Calculated properties

Compound & Space group & Case & Theory & Photon energy at which the absorption coefficient reaches 10 μm⁻¹ [eV] & R at 589 nm [%] & Optical constant n at 589 nm & Absorption index k at 589 nm & Optical constant n at 193 nm & Absorption index k at 193 nm \\
\hline
Sr$_{2}$OTe & P4/nmm & at 6 gigapascals & B3LYP & 4.308 & 14.48 & 2.228 & 0.000 & 2.464 & 1.298 \\